Simulation summary

Si dangling bond (backed by three Si) with added O near the interface of SiO2 on Si0.75Ge0.25(001) strained to Si, 0.8 Å into the Si0.75Ge0.25 from interface 2 by DFT-r2SCAN (remark: one site in one model; the site was built around H, so may be tight; a lower structure may be missing; the passivant also bonds to other atoms; not checked against measurements) -> energy gain on capture of a free O atom (positive if bound) without change of the charge state -1 6.27 eV, O binding energy Eb (free-atom reference, EF at the Si0.75Ge0.25 VBM, positive = bound) 5.83 eV, binding energy relative to an isolated O atom with the Fermi level at midgap of Si0.75Ge0.25 (positive = bound) 6.12 eV, oxygen binding energy referenced to the isolated atom in the n-type limit (Fermi energy at the CBM of Si0.75Ge0.25, positive if favorable) 6.27 eV